DFT results

Crystal	Space group	Theory	Reflectance (450 nm) [%]	Reflectance (550 nm) [%]	Reflectance (633 nm) [%]	Reflectance (650 nm) [%]
MgPd3Au2	P-62m	DFT-r2SCAN	55	56	57	58